DFT results

rock-salt MgO with 4 Be for Mg in 16 formula units, one quasi-random cell, (111) film at 0% biaxial strain, space group P1, pseudocubic axes a ≤ b ≤ c | DFT (PBEsol) (remark: not checked against measurements; for one orientation of the dopants; includes local shifts around the defects) | average polar displacement of Mg along a: 0.046 Å | mean polar off-centring of magnesium along the b axis: 0.051 Å | polar displacement parallel to c averaged over magnesium sites: 0.074 Å | P_ion (formal charges): 50.6 μC/cm2
rock-salt MgO with 2 Be for Mg in 16 formula units, one quasi-random cell, (001) film at +2% biaxial strain, space group P1, pseudocubic axes a ≤ b | r2SCAN+rVV10 (remark: not checked against measurements; includes local shifts around the defects) | average polar displacement of Mg along a: 0.032 Å | mean polar off-centring of magnesium along the b axis: 0.020 Å | polar displacement parallel to c averaged over magnesium sites: 0.022 Å | P_ion (formal charges): 20.4 μC/cm2